Calculated properties

According to PBEsol, NiTiO$_{3}$ (R32, no. 155) (R32 order with 12% unlike pairs) has a heat of formation of -2.1 eV per atom. Measurements on NiTiO3 (R-3) find a formation enthalpy of -1202.4 kJ/mol, or -2.4924 eV/atom (298 K).

According to PET-OMAD-S (machine-learned potential), Ga$_{7}$P$_{3}$As$_{3}$Sb (Imm2, no. 44) has a heat of formation of -0.3 eV per atom.

According to optB88-vdW, BaIrRh$_{2}$In$_{4}$ (R$\bar{3}$m, no. 166) (remark: doubtful: it includes the strain energy of another functional's geometry) has a heat of formation of -0.2 eV per atom.

At the vdW-DF-C09 level, BaCaTe$_{2}$ (P4/mmm, no. 123) shows a heat of formation of -1.8 eV per atom.

According to MS1, TiIr$_{2}$Ga (I4/mmm, no. 139) (remark: doubtful: it includes the strain energy of another functional's geometry) has a heat of formation of -0.9 eV per atom.

According to r²SCAN+D3(BJ), PdHF$_{6}$ (C2/m, no. 12) has a heat of formation of -1.2 eV per atom.

At the HSE06 level, SrAg$_{2}$Hg$_{6}$ (Immm, no. 71) shows a heat of formation of -0.1 eV per atom.

At the PET-OMat-S (machine-learned potential) level, YSc$_{2}$AlN$_{4}$ (C2/m, no. 12) shows a heat of formation of -1.6 eV per atom.

At the MACE-MPA-0 (machine-learned potential) level, FePt6Ag (I4/mmm) shows a heat of formation of -0.1 eV per atom.

According to MACE-MPA-0 (machine-learned potential), Ca3MgO (Pm-3m) has a heat of formation of -1.2 eV per atom.

According to PBEsol, Ni$_{2}$SnCuIn$_{2}$ (P$\bar{6}$m2, no. 187) has a heat of formation of 0.4 eV per atom.

According to PET-OMat-S (machine-learned potential), La$_{2}$YNi$_{9}$ (R$\bar{3}$m, no. 166) has a heat of formation of -0.3 eV per atom.